Calculated properties

non-crystalline SiO<sub>2</sub> with 4.1 surface OH groups per square nanometer, bis(ethylbenzene)molybdenum adsorbed on a full inhibitor layer of butylphosphonic acid (bound by BuPO3H2 + OH* → PC4H10O3* + H2O; 3.4 per nm²), less one molecule per cell,, lateral cell area 1.45 nm², under 10 Pa of gas | transition-state theory on HSE06-D3(BJ)//r²SCAN+rVV10 (remark: not checked against measurements; a better pose may have been missed; one patch of a glass that a learned potential made; the slab has a lower form; with estimated vibrations) | common logarithm of the fraction of sites occupied by the intact molecule at equilibrium at 250 °C, disregarding reactions -6.4
amorphous HfO2 with 6.7 OH per nm², AsH3 adsorbed, 1.19 nm² cell, gas at 10 Pa | transition-state theory on optB88-vdW//r²SCAN+rVV10 (remark: not checked against measurements; one patch of a glass that a learned potential made) | common logarithm of the fraction of sites occupied by the intact molecule at equilibrium at 250 °C, disregarding reactions -6.2
β-Si3N4(0001) with 6.0 OH and 6.0 NH per nm², tricarbonyl(2,3-dimethylbutadiene)ruthenium adsorbed, 1.50 nm² cell, gas at 10 Pa | transition-state theory on ωB97M-V//r²SCAN+rVV10 (remark: not checked against measurements; the slab has a lower form) | common logarithm of the fraction of sites occupied by the intact molecule at equilibrium at 250 °C, disregarding reactions -8.4
bare Ru(0001) slab, bis(ethylcyclopentadienyl)ruthenium adsorbed on a full inhibitor layer of butanethiol (bound by BuSH → C4H9S* + ½ H2; 5.7 per nm²), less one molecule per cell,, lateral cell area 1.57 nm², under 10 Pa of gas | transition-state theory on r²SCAN+rVV10 (remark: not checked against measurements; with estimated vibrations) | common logarithm of the fraction of sites occupied by the intact molecule at equilibrium at 250 °C, disregarding reactions -8.7
bare (110) face of RuO<sub>2</sub>, aniline adsorbed, lateral cell area 1.18 nm², under 10 Pa of gas | transition-state theory on optB88-vdW//r²SCAN+rVV10 (remark: not checked against measurements; its electronic state is in doubt; r2SCAN+rVV10's magnetism here may be an artefact) | common logarithm of the fraction of sites occupied by the intact molecule at equilibrium at 250 °C, disregarding reactions 0.0
bare Mo(110), trimethylgallium adsorbed on a full inhibitor layer of aniline (bound by aniline → C6H6N* + ½ H2; 2.6 per nm²), less one molecule per cell,, 1.54 nm² cell, gas at 10 Pa | transition-state theory on rev-vdW-DF2//r²SCAN+rVV10 (remark: not checked against measurements; with estimated vibrations) | common logarithm of the fraction of sites occupied by the intact molecule at equilibrium at 250 °C, disregarding reactions 0.0
hydroxylated rutile SnO2(110), with 4.7 terminal OH and 4.7 bridging OH per nm², (dimethylamino)trimethylsilane adsorbed, lateral cell area 1.29 nm², under 10 Pa of gas | transition-state theory on r²SCAN+rVV10 (remark: not checked against measurements; a lower, reacted state exists; sensitive to the slab's thickness) | common logarithm of the fraction of sites occupied by the intact molecule at equilibrium at 250 °C, disregarding reactions -6.8
non-crystalline TiO<sub>2</sub> with 4.1 surface OH groups per square nanometer, MoO2Cl2 adsorbed on a full inhibitor layer of acetylacetone (enol) (bound by Hacac + OH* → C5H7O2* + H2O; 2.0 per nm²), less one molecule per cell,, lateral cell area 1.46 nm², under 10 Pa of gas | transition-state theory on optB88-vdW//r²SCAN+rVV10 (remark: not checked against measurements; a better pose may have been missed; one patch of a glass that a learned potential made; with estimated vibrations) | common logarithm of the fraction of sites occupied by the intact molecule at equilibrium at 400 °C, disregarding reactions -5.0